According to LDA, a (101) slab of Fe₂IrAl₃ (P4/mmm) (11.0 Å film) has a work function of 4.00 eV.